DFT results

## aqueous [MoO2Cl2(OH)(H2O)]⁻, octahedral, singlet
B3LYP-D4/C-PCM with 12 explicit outer waters results
mean bond length from Mo to Cl: 2.579 Å
mean bond length from Mo to oxo: 1.714 Å
mean bond length from Mo to hydroxide: 1.857 Å
mean bond length from Mo to water: 2.339 Å
number of hydrogen bonds donated to the outer waters: 3
number of hydrogen bonds accepted from the outer waters: 8